Crystal & Space group & System & Theory & Remark & Result \\
\hline
D1a WNi$_4$ & - & geometry optimized at the r²SCAN level & r2SCAN + spin-orbit coupling + Boltzmann transport with a constant mean free path & the same calculation in r2SCAN missed its lab check & low-field Hall coefficient R$_0$ for H ∥ a at T = 295 K 0.741 ×10⁻¹⁰ m³/C; ordinary Hall coefficient R$_0$ in the low-field limit (T = 295 K, H ∥ c, negative for electrons) 2.40 ×10⁻¹⁰ m³/C; direction-averaged ordinary low-field Hall coefficient R$_H$ at 295 K (negative for electrons) 1.30 ×10⁻¹⁰ m³/C \\
BN & F$\bar{4}$3m, no. 216 & interstitial H atom ($\mathrm{H_{i}}$), charge 0, spin 1/2, about C3v symmetry, nucleus: B with 4 N at 1.54 to 1.57 Å, 2.23 Å from the atom with the most spin, mean of 3 alike & HSE06 hybrid DFT & in a test radical the isotropic part was over 25% off the all-electron value & boron-11 hyperfine tensor eigenvalue closest to zero 12.6 MHz; intermediate-magnitude principal value of the ¹¹B hyperfine tensor 15.1 MHz; ¹¹B hyperfine tensor eigenvalue of largest magnitude 16.1 MHz; core contribution to A$_{iso}$(¹¹B) -0.11 MHz \\
single gas-phase pair of neutral Mo and Pb atoms & - & lowest electronic state found, head-on collision, vs. center-of-mass energy & scalar-relativistic Hartree-Fock & not checked against measurements & distance of closest approach at 300 eV 0.999 Å; distance of closest approach at 1000 eV 0.747 Å; distance of closest approach at 3000 eV 0.545 Å \\
(2×1)-reconstructed Ge(100) surface with each dimer atom capped by a single Cl & - & etch step (*Ge)2(*GeCl)GeCl + HF(g) → (*Ge)2(*GeCl)GeF + HCl(g) (HF replacing Cl), simulation cell of 1.28 nm² & HSE06-D3(BJ)//r2SCAN+rVV10 & r2SCAN+rVV10 missed its lab check on barriers & forward barrier from the adsorbed state 1.10 eV; E(TS) − E(separated reactants) 0.87 eV; reverse barrier from the adsorbed products 0.54 eV; effective activation energy E$_a$,eff (largest rise from any state to any subsequent state, desorption included) 1.10 eV \\
AlBr* + * → Al* + Br* on Mo(110), with * a surface site & - & - & harmonic transition-state theory on RPBE//rev-vdW-DF2 & an earlier saddle may be higher; the saddle is mainly another motion than the bond's breaking & log10 of the forward rate constant in s⁻¹ at 200 °C 7.5; log10 of the forward rate constant in s⁻¹ at 300 °C 8.3; log10 of the forward rate constant in s⁻¹ at 400 °C 8.9; log₁₀(k_−1/s⁻¹), reverse step, per site with θ = 1 for each reacting adsorbate, T = 300 °C 7.9; log10 γ at 300 °C, γ = reaction probability per gas-surface collision 0.0 \\
otherwise H-covered Si(001)-2×1 with rebonded SB steps & - & reaction Si2H6(g) → SiH3* + SiH3* (dissociative adsorption) at the two atoms of the upper terrace's last dimer (bare Si and bare Si), 4.73 nm² cell & rev-vdW-DF2//r2SCAN+rVV10 & not checked against measurements & binding energy before reaction (negative if bound) -0.35 eV; ΔE$_{rxn}$ from the separated reactants to the product -2.38 eV \\
Nb & Im$\bar{3}$m, no. 229 & suspended 0.49 nm diameter [111]-oriented nanowire, 3-atom repeat unit & r2SCAN meta-GGA & magnetic here, unlike the bulk, perhaps spuriously; functionals differ widely on its moments; another spin state competes & density of states at the Fermi level 1.02 states/(eV atom) \\
bare Ru(0001) vs. a-SiO$_2$ (4.1 OH/nm²) & - & initial uptake of bis(2,4-dimethylpentadienyl)ruthenium after the inhibitor aniline (100 Pa; a layer with a one-molecule gap in each cell wherever it stays), precursor pressure of 10 Pa & transition-state theory on optB88-vdW//r2SCAN+rVV10 (no better than guessing on published processes) & r2SCAN+rVV10 missed its lab check on sticking probabilities; first steps on ideal surfaces, not a film's selectivity; one patch of a glass that a learned potential made; the limits are for a further step that takes 1 s or no time; the slab has a lower form; this approach missed its lab check on selectivity; uptake on Ru(0001) may be too high; uptake on SiO2 is rough & lower bound on log10(r$_{uptake}$ on Ru(0001) / r$_{uptake}$ on SiO$_2$) at 150 °C 0.0; upper limit of the log10 uptake-rate ratio Ru(0001)/SiO$_2$ at 150 °C 6.0 \\
reaction of adsorbed cyclo[CH(O)CHCHCHCH] with adsorbed O to adsorbed cyclo[CCHCH(O)CHCH] and OH on W(110) & - & - & rev-vdW-DF2 & - & C–H distance in the transition state, breaking bond 1.60 Å; H···O distance in the TS geometry (bond making) 1.20 Å; modulus of the imaginary harmonic frequency of the transition structure on a rigid slab 1360 cm⁻¹; net QTAIM charge on the adsorbate in the transition state -2.67 e; ZPE correction to E$_a$,fwd -0.14 eV \\
RuAl & Pm$\bar{3}$m, no. 221 & Ta substitutional on Al ($\mathrm{Ta_{Al}}$) & PBEsol + defect scattering theory & not checked against measurements & residual resistivity per atomic percent in the dilute limit 3.85 μΩ cm per at.% \\
gas-phase dissociative ionization e⁻ + RhCp(CO)(OH2) → RhCp(OH2)⁺ + CO + 2 e⁻ & - & - & B2GP-PLYP-D3(BJ)//ωB97X-D3(BJ) & not checked against measurements & thermochemical reaction threshold ΔE(0 K) 8.19 eV \\
vapor-phase oxidative addition (OA) step Ru(CO)$_3$ + CH$_3$OH → RuH(CH$_3$O)(CO)$_3$ & - & - & ωB97X-D3(BJ) & - & S(TS) − S(separated reactants) at 298 K and 1 bar on the singlet spin surface -167.4 J/(mol K); change in zero-point energy on going from the free reactants to the singlet transition state -5.6 kJ/mol \\
SiMe3Cl adsorbed on Si0.5Ge0.5(100)-(2×1), with one H on each dimer atom & - & molecular adsorption, coverage 0.82 nm⁻² & RPA@PBEsol//r2SCAN+rVV10 & not checked against measurements; one random arrangement of the alloy & electronic adsorption energy ΔE$_{ads}$, exothermic negative -0.26 eV \\
gas-phase dissociation GeEt2 → GeEt + C2H5 & - & - & ωB97M-V//ωB97X-D3(BJ) & not checked against measurements & bond dissociation energy D_0 2.54 eV \\
ZrO$_2$($\bar{1}$11) (monoclinic phase, bare surface) & - & reaction Zr* + 2 Ga(CH3)3(g) → [2 Ga in Zr's place, with 2 CH3 adsorbed]* + Zr(CH3)4(g) at a top Zr atom (originally bonded to 6 O), surface area of 1.33 nm² per cell & HSE06-D3(BJ)//r2SCAN+rVV10 & not checked against measurements & conversion reaction energy 3.25 eV \\
otherwise H-covered diamond(111) & - & reaction CH3* → CH2* + H* (decomposition of an adsorbed fragment; the group's H moves to a surface C atom that is two bonds from its site) at two neighbouring top atoms (C-CH3 and bare C), in-plane supercell area of 0.88 nm² & transition-state theory on rev-vdW-DF2//r2SCAN+rVV10 & r2SCAN+rVV10 missed its lab check on barriers & log₁₀(k/s⁻¹) for barrier crossing at 700 °C 7.9; log₁₀(k/s⁻¹) for barrier crossing at 900 °C 8.8; log₁₀(k/s⁻¹) for barrier crossing at 1100 °C 9.4 \\
a-SiO$_2$ (4.1 OH/nm²) & - & C atom (in C5H9N2, which has no bond to the surface; bonded to 3 H and N; one of 2 alike) of reacted 1,3-dimethylimidazol-2-ylidene (turned into C5H9N2 (with H from the slab, with no bond to the surface)), surface concentration Γ = 0.69 nm⁻² & PBEsol ΔSCF on r2SCAN+rVV10 geometries & not checked against measurements; one small patch, and a learned potential made the glass; the surface is metastable, as it has a lower form; other products may be lower & core-level C 1s binding-energy shift (relative to C bonded to 3 H and N in gaseous IMe) 0.37 eV \\
reactant complex of the gas-phase reaction Al(CH3CH(CH3)O)(CH3)2 + Si(O)(OSiH3)3 → Al(CH3CH(CH3)O)(CH2)(CH3) + Si(OH)(OSiH3)3 & - & doublet; second reactant: a molecular model of a non-bridging oxygen, which is an Si-O radical; surface modeled: silica & ωB97X-D3(BJ) & - & molar entropy at 298 K and 1 bar referenced to the isolated reactants -245.0 J/(mol K); length of the additional Al-O bond between the two reactants 1.72 Å; Mayer bond order (MBO) of the additional Al–O bond linking the reactants 1.05; net charge of the first reactant fragment from Hirshfeld population analysis 0.37 e; spin density summed over the first reactant's atoms 0.98 \\
gaseous AlMe2(SiMe3) & - & name: dimethyl(trimethylsilyl)aluminium & binary-encounter-Bethe (BEB) theory on Hartree-Fock orbitals with an ωB97M-V threshold & not checked against measurements & peak electron-impact total ionization cross section (TICS) 21.6 Å²; energy of the electron-impact ionisation cross-section maximum 68 eV \\
a-WO$_3$ with 4.1 OH/nm² (W native oxide model) & - & reaction O-H* + MoO2Cl2 → O-MoO2Cl* + HCl, A = 1.46 nm² per cell & r2SCAN+rVV10 & one patch of a glass that a learned potential made; other bonds change too & Bader charge of the reacting H atom at the transition state 0.65 e; Bader charge of the reacting Mo atom at the transition state 2.55 e \\
a free-standing (100) film of 6 cation layers cut from brookite (Pbca) TiO2 & - & indexed on a 9.2 × 5.4 × 5.1 Å cell, with 3 HF taken up on each face per 28 Å² cell & r2SCAN+rVV10 & not checked against measurements; some molecules are loosely bound and turn easily; sensitive to the arrangement of H; the k-mesh can miss a band edge & electron affinity (EA) based on the bulk conduction band edge, averaged over the top and bottom surfaces 5.25 eV \\
bixbyite In$_2$O$_3$ & - & Ni substitutional on In ($\mathrm{Ni_{In}}$), most stable configuration of each charge state & HSE06 hybrid DFT & the supercell may bias an open shell's anisotropy; not checked against measurements & min. slope of formation energy vs. (001) biaxial tensile strain across orientational variants of the defect, charge 0 74 meV/%; (dE_f/dε_∥)_max over orientations, (001) biaxial strain, tension positive, q = 0 123 meV/%; strain derivative of the defect formation energy for uniaxial stress along [110] (tensile strain positive), charge state 0, minimum over defect orientations 3 meV/%; dE_f/dε for uniaxial stress ∥ [110] (ε > 0 in tension, q = 0, max. over orientations) 78 meV/% \\
LiIn & Fd-3m & r2SCAN structure & r2SCAN meta-GGA & the lattice has imaginary phonons at 295 K in one or more functionals & ρ₀ × λ, isotropic constant electron mean free path 48.0 ×10⁻¹⁶ Ω m² \\
dissociative electron capture by gaseous MnH(CO) to give Mn(CO) + H⁻ & - & - & PBE0-D3(BJ)//ωB97X-D3(BJ) & not checked against measurements; a ligand is only loosely held, with no true bond & thermochemical reaction threshold ΔE(0 K) 2.02 eV \\